| formula | space group | case | lab value | method | remark | result |
|---|---|---|---|---|---|---|
| GeO2 on Ge(001) (model 2) | - | O atom (bonded to 2 Ge at 1.72 to 1.81 Å with an angle of 117°; 2.5 Å from the defect's centre; 3.2 Å into the amorphous GeO2 from the interface) at an O dangling bond (backed by one Ge) (charge -1; 4.4 Å into the amorphous GeO2 from the interface) in a stack | - | HSE06 ΔSCF | atoms' shifts narrowly missed their lab check; one small model of the interface | core-level O 1s binding-energy shift (relative to the mean line inside the amorphous GeO2 without the defect) -1.63 eV |
| HfO2 | Pca21 | La on Hf's site next to interstitial H, charge 0, C1 symmetry, local vibrational mode: the highest of 2, mainly a stretch of O-H | - | PBEsol at r²SCAN's lattice | - | harmonic wavenumber 3357 cm-1 |
| clean rutile GeO2(110) surface | - | reaction Ge* + 2 Al(CH3)3(g) → [2 Al in Ge's place, with 2 CH3 adsorbed]* + Ge(CH3)4(g) at a top Ge atom (originally bonded to 5 O), surface area of 1.43 nm² per cell | - | rev-vdW-DF2//r²SCAN+rVV10 | not checked against measurements; a state may be metastable; sensitive to the slab's thickness | reaction energy of the conversion -8.43 eV |
| amorphous indium gallium zinc oxide with an atomic ratio of In:Ga:Zn = 1:2:1 | - | Ga atom (bonded to 4 O; 3.90 Å from the defect) at interstitial H (charge -1; as a hydroxyl; nearest metals Ga at 2.3 Å, Ga at 2.3 Å, Zn at 2.8 Å, Zn at 3.0 Å and In at 3.0 Å) | - | LAK on r²SCAN geometries | such values missed their lab check; a learned potential made the glass; metals trap two of the electrons, and in HSE06 such forms are almost never as stable as charge +1; includes a lasting rearrangement of the glass | quadrupole coupling C_Q of ⁷¹Ga -17.9 MHz |
| amorphous indium gallium zinc oxide with an atomic ratio of In:Ga:Zn = 10:1:1 | - | Ga atom (neighbours O at 1.82, 1.83, 1.84 and 1.90 Å; nearest metal In at 3.28 Å), no defects, quench #5 | - | r²SCAN | not checked against measurements; a learned potential made the glass | initial-state Ga 1s binding-energy shift (relative to its element's mean in the defect-free film) -0.32 eV |
| Ge(100)-(2×1):Br with one Br per dimer atom | - | etch step (*Ge)2(*GeBr)GeBr + H2O(g) → (*Ge)2(*GeBr)Ge(OH) + HBr(g) (H2O replacing Br), simulation cell of 1.28 nm² | - | r²SCAN+rVV10 | not checked against measurements | adsorption energy before reaction (negative if bound) -0.52 eV; reaction energy (from the separated reactants to the separated products) 0.70 eV; reaction energy (from the separated reactants to the adsorbed products, before desorption) 0.41 eV; desorption energy of the gaseous product 0.28 eV |
| Si3N4 | P31c | α-Si3N4-type structure | a = 7.748 Å (α, X-ray diffraction) | RPBE | - | lattice constant a 7.845 Å; lattice constant c 5.686 Å |
| uncovered (0001) face of cobalt | - | O atom (bonded to H and O) of intact adsorbed H2O2, coverage 1.19 × 10¹⁴ cm⁻² | - | PBEsol ΔSCF on r²SCAN+rVV10 geometries | not checked against measurements; at best metastable, as a reacted form is lower | core-level O 1s binding-energy shift (relative to O bonded to H and O in gaseous H2O2, after adding the adsorbate-free surface's work function) -4.23 eV |
| reaction CoCp(CO)2* → Co(cyclo[CCHCHCHCH])(CO)2* + H* on Co/Si-terminated CoSi(100) precovered with 5.1 I per nm² | - | in-plane cell area 1.56 nm² | - | r²SCAN+rVV10//rev-vdW-DF2 | the same calculation in rev-vdW-DF2 missed its lab check on clean surfaces' barriers; the barrier may be too high, as the path starts above the reactants' lowest state; the slab's lower magnetic state isn't used | activation barrier from the adsorbed reactant 0.61 eV; energy of the transition state relative to the gas-phase reactant -0.06 eV; energy of the transition state less that on the clean surface, both relative to the gas 2.37 eV |
| H_i near the interface between amorphous Al2O3 and β-Ga2O3(-201) | - | 0.2 Å into the β-Ga2O3 from interface 1, bonded to 1 O at charge +1, bonded to 3 Al at charge -1, Fermi level at the VBM of β-Ga2O3, against H2 molecules | - | r²SCAN | one site in one model; includes a wider rearrangement of the stack; not converged with the cell's size; not checked against measurements | formation energy (charge +1) -2.13 eV |
| amorphous Ga-Zn mixed oxide with a molar Ga-to-Zn ratio of 1:2 | - | O atom (neighbours Ga at 1.81 Å (which has 4 O), Zn at 1.90 Å (4 O), Zn at 1.95 Å (5 O)), non-defective cell, melt-quench realization 2, spectrum broadened by 1 eV, photon energies calibrated using the experimental ZnO peak | - | r²SCAN with half a core hole | not checked against measurements; a learned potential made the glass | peak cross-section of the O K-edge absorption (1st of 2 peaks) 1.14 Mb; peak cross-section of the O K-edge absorption (2nd of 2 peaks) 1.14 Mb |
| clean Si(111)-2×2 adatom surface | - | reaction PH2C(CH3)3(g) → PHC(CH3)3* + H* (dissociative adsorption; PHC(CH3)3 goes to the Si rest atom and H to the Si adatom) at an adatom and the nearest rest atom (bare Si and bare Si), A = 1.54 nm² per surface cell | - | transition-state theory on HSE06-D3(BJ)//r²SCAN+rVV10 | r2SCAN+rVV10 missed its lab check on barriers; the path was followed in a higher electronic state; the surface has already gained unpaired spins | log10 of the rate constant of crossing the barrier in s⁻¹ (from the adsorbed state, 400 °C) 10.3; log10 of the rate constant of crossing the barrier in s⁻¹ (from the adsorbed state, 600 °C) 10.9; log10 of the rate constant of crossing the barrier in s⁻¹ (from the adsorbed state, 800 °C) 11.2; log10 of the rate constant of crossing the barrier in s⁻¹ (from the adsorbed state, 1000 °C) 11.5 |
| α-alumina | - | V_O–Ga_Al center, lowest-energy structure taken separately for each charge | - | HSE | its two charges lie on unlike sites or axes; not checked against measurements | transition level above valence band (+2/0) 3.23 eV; pressure coefficient of the transition level's height above the valence band (+2/0) -16 meV/GPa; pressure coefficient of the transition level's depth below the conduction band (+2/0) 67 meV/GPa |
| rhombohedral indium gallium zinc oxide | R3m, no. 160 | Mn_In, ordered model, q = +1, spin moment 3 μB, without phonon-carrier scattering, n_def = 1×10²⁰ cm⁻³ | - | PBEsol (partly with r²SCAN force constants) + T-matrix and Boltzmann transport | the same calculation in r2SCAN missed its lab check on dopants that give free carriers; the defect's scattering is probably a little low; leaves out scattering by the defect's spin or reorientation; the change in the bonds probably reaches beyond the atoms calculated; the real, disordered material conducts heat much less well | lattice thermal conductivity at 300 K (perpendicular to c) 22.8 W/(m K); lattice thermal conductivity at 300 K (along c) 15.5 W/(m K) |
| bare GaN(10-10) surface | - | ordered monolayer of the carboxylic acid C9H18O2 (R-COOH → RCOO* + H*, R = octyl, H* on a surface anion), areal density 4.06 nm⁻², 2-molecule supercell | - | rev-vdW-DF2 | this kind of calculation missed its lab check; such tilts were far too large | mean tilt of the tails from the surface normal 43 degrees |
| atom of hydrogen bound to the Si-terminated (112) face of tetragonal WSi2 already covered with 14.5 extra silicon atoms per square nanometer | - | in-plane cell area 1.24 nm² | - | rev-vdW-DF2 | the surface itself rearranges; the search may have missed a lower arrangement of the layer | shortest bond from adsorbate H to surface Si 1.50 Å |